Calculated properties

When a complex of substitutional Al and an O interstitial defect in diamond cubic elemental silicon (charge 0, spin 1/2, about Cs symmetry, nucleus: Si with 3 Si at 2.32 to 2.35 Å and 1 Al at 2.39 Å, 4.17 Å from the atom with the most spin, mean of 2 alike) is calculated with DD-PBE0 on HSE06 geometries (remark: this charge is never the stable one; probably depends on the cell's size; sensitive to the k-mesh; the isotropic part lacks core polarization), the ²⁹Si isotropic hyperfine coupling constant is -4.25 MHz and the b(²⁹Si) (A∥ = a + 2b) is -3.93 MHz.